When the 121Sb Mössbauer spectrum of Ba2MgSb2 in Cmc21 is calculated with r2SCAN+rVV10, the ⟨δ⟩ relative to InSb is 1.18 mm/s.